Calculated properties

compound; symmetry; system; theory; remark; result
rock salt lanthanum monoantimonide; No. 225; (001)-plane biaxial strain: -1%; PET-OMat-S (machine-learned potential); without LO-TO splitting; highest-frequency Γ mode without LO–TO splitting 117 1/cm
alpha-vanadia; No. 59; -; LAK; -; electron effective mass m* 2.72 m_e